DFT results

r2SCAN+D3(BJ)-ATM run on tetragonal ordered ZnS0.8Te0.2 (I-4), neutral missing Zn atom (next to 3 S and 1 Te), 30 atoms per supercell finished: calculated max. energy gap near E_F = 2.379 eV, calculated gap between the highest occupied and lowest unoccupied levels = 0.000 eV
r²SCAN run on tetragonal CrNi5Cu2 (I4/mmm), Cr-site Co, 1 of 4 replaced finished: lattice parameter along the a axis = 3.538 Å, lattice parameter c = 13.96 Å, average distance from the impurity site to the 12 nearest atoms = 2.463 Å, ΔV/V (per-atom volumes) = -0.149 %
GGA-PBEsol run on orthorhombic Al4CO4 (Cmc2_1), Al-site Ta (site 3 of 3), 1 of 16 replaced finished: calculated max. energy gap near E_F = 2.662 eV, calculated gap between the highest occupied and lowest unoccupied levels = 0.618 eV
LDA run on trigonal Rb2LiIrH6 (P-3m1) (remark: doubtful) finished: CBM effective mass = 0.41 m_e
GGA-PBEsol run on tetragonal UFeGa5 (P4/mmm), neutral antisite Ga on the Fe sublattice, 28-site supercell, all Δμ = 0 relative to the elemental phases (remark: doubtful: the run may have ended in a false, metastable or unconverged electronic or spin state) finished: defect formation energy = 0.83 eV
optPBE-vdW run on monoclinic FeAs4 (C2/m), (001) face, d_slab = 18.6 Å finished: DOS near E_F (about ±0.2 eV) = 0.398 states/eV per atom
GGA-PBEsol run on rhombohedral Li2CaPbCl6 (R3), neutral antisite Ca on the Li sublattice (site 2 of 2), 30 atoms per supercell finished: calculated max. energy gap near E_F = 3.234 eV, calculated gap between the highest occupied and lowest unoccupied levels = 0.492 eV
r2SCAN+SOC run on Na3Mg2BiO6 (C2/m), Rb substituting for Na (site 1 of 2), 1 in 12 finished: calculated max. energy gap near E_F = 2.608 eV, calculated gap between the highest occupied and lowest unoccupied levels = 2.510 eV
GGA-PBEsol run on triclinic Sc8CuC4 (P-1), Sc-site Mg (site 1 of 2), 1 of 16 replaced (remark: doubtful: it relaxed to a cell whose proportions differ from the given one's by over 8%) finished: DOS near E_F (about ±0.4 eV) = 0.740 states/eV per atom
r²SCAN run on trigonal Ta2TiSi3C6 (P3m1), neutral antisite Ti on the Ta sublattice (site 1 of 2), 36 atoms per supercell finished: DOS near E_F (about ±0.4 eV) = 0.289 states/eV per atom
HSE run on beta-BaV2P4O14, O-site F (site 5 of 7), 1 of 28 replaced (remark: doubtful: it includes the strain energy of another functional's geometry) finished: energy of substitution = 1.39 eV
HSE run on Ag2Cr3TaS8 (P2/m), neutral S vacancy (next to 2 Ag and 3 Cr), 28-atom cell (remark: not the ground state) finished: calculated max. energy gap near E_F = 1.059 eV, calculated gap between the highest occupied and lowest unoccupied levels = 1.059 eV, total spin moment per cell = 18 Bohr magnetons, largest single-site spin moment (m_max) = 3.110 Bohr magnetons
r²SCAN run on L12 ZrAl3, Zr-site vanadium, 1 of 8 replaced (remark: doubtful) finished: energy of substitution = 1.68 eV
HISS+SOC run on monoclinic Sn2InSbTe5 (P2_1), isolated sheet, 2L finished: calculated min. direct gap = 1.087 eV
GGA-PBEsol run on tetragonal TiIrAl2 (I-4m2), (100) face, d_slab = 9.7 Å finished: work function Φ = 4.40 eV
HSE06+D3 run on monoclinic HfSSe (C2/c), isolated sheet, 1L nanosheet finished: ionization energy = 6.47 eV
HSE run on α-PbO2 (Pbcn), (010) face, d_slab = 5.9 Å finished: calculated min. direct gap = 1.536 eV
GGA-PBEsol run on orthorhombic K2Au2ZrS4 (C222) finished: CBM effective mass = 0.29 m_e
r²SCAN run on B2 FeSi, (110) face, d_slab = 9.7 Å finished: surface energy per unit area = 1.92 J m⁻²
r²SCAN run on monoclinic Ca2LaYGa4Si3Ge (Cm) finished: volume per atom = 21.8 Å3/atom
r²SCAN run on NaSr3TaO6 (R-3c), neutral Sr vacancy, 44-atom cell finished: total spin moment per cell = 2 Bohr magnetons, largest single-site spin moment (m_max) = 0.535 Bohr magnetons
r²SCAN run on orthorhombic La2Co3NiSi4 (C222) finished: lattice parameter along the a axis = 5.745 Å, lattice parameter b = 5.755 Å, lattice parameter c = 9.835 Å
r²SCAN run on Ta3Pt4, (110) surface slab, film thickness ~7 Å finished: work function Φ = 4.78 eV
GGA-PBEsol run on tetragonal TaFePt2 (I4/mmm) finished: DOS near E_F (about ±0.4 eV) = 0.606 states/eV per atom, spin polarization near E_F = -44.43 %, largest single-site spin moment (m_max) = 2.308 Bohr magnetons
HISS run on BaCdBiF, (100) surface slab, thickness ≈ 9 Å, indices referred to the ordered cell, Sb substituted for the outermost Bi finished: calculated min. direct gap = 1.283 eV
GGA-PBEsol run on tetragonal Fe2PtPd (P4/mmm), (110) face, d_slab = 3.8 Å finished: total magnetic moment per atom = 1.75 μB/atom
GGA-PBEsol run on Sn2HfF8, neutral missing Sn atom in a sheet, 33 atoms per supercell finished: ionization energy = 7.25 eV
MS-B86bl run on tetragonal Sc4TiAl3 (P4/mmm), neutral antisite Ti on the Al sublattice (site 1 of 3), 32 atoms per supercell finished: DOS near E_F (about ±0.4 eV) = 0.710 states/eV per atom, spin polarization near E_F = 3.15 %, total spin moment per cell = 13.95 Bohr magnetons, largest single-site spin moment (m_max) = 1.649 Bohr magnetons
PBEsol+DMFT run on tetragonal Sr2RuNiSi2 (P-4m2) finished: largest screened d-shell local moment in the paramagnetic phase = 0.067 Bohr magnetons, largest equal-time local magnetic moment of any d shell = 1.395 Bohr magnetons, mass enhancement m*/m = 1.055
LDA run on hexagonal YVN2 (P6_3/mmc), neutral missing Y atom, 32 atoms per supercell finished: calculated gap between the highest occupied and lowest unoccupied levels = 0.000 eV
GGA-PBEsol run on orthorhombic Ca2Au4AgAl3 (C222) finished: DOS near E_F (about ±0.4 eV) = 0.412 states/eV per atom
HSE run on orthorhombic Sc4Ga3Si (Pmm2) finished: DOS near E_F (about ±0.4 eV) = 0.547 states/eV per atom